ZrSi6 (zirconium silicide) (space group Cmcm, no. 63) by r²SCAN → formation energy from the elements -0.23 eV per atom
Mo2SiO5 (space group C2/m, no. 12) by r²SCAN → formation energy from the elements -2.22 eV per atom